In2Ga3SbAs4 (R3m) | SG4 (remark: without LO-TO splitting) | highest phonon wavenumber at q = 0 (without LO–TO splitting) 252 cm-1
Sb2S (P4/nmm) | DFT (LDA) | calculated bandgap energy 0.00 eV
Na3MoO3F3 (R3) | DFT (r2SCAN) | lowest zone-centre optic mode frequency (negative when imaginary) 129.8 cm-1 | ε∞ (isotropic average) 2.444 | mean long-wavelength refractive index 1.563 | Δn (ne − no) -0.091
GePTe3 (R-3), +1.5% biaxial strain in the (0001) plane | vdW-DF3-opt2 | cell volume per atom 29.0 Å³ per atom
HfTaNbC2 (Imm2) | MACE-MPA-0 (machine-learned potential) | bulk modulus B 207 GPa
TiNbRu3Ga (Amm2), +3% uniaxial strain along [001], other dimensions held | DFT-PBEsol | lowest zone-centre optic mode frequency (negative when imaginary) 115.5 cm-1
B3As2Sb (I-4m2), +2% biaxial strain in the (001) plane, other dimensions held | hybrid DFT (HSE06) | calculated bandgap energy 1.38 eV
SiO2 (I-42d), +2% uniaxial strain along [110] | DFT-PBEsol | strain-induced change in total energy 0.904 meV atom⁻¹ | uniaxial stress σ (positive in tension) 0.954 GPa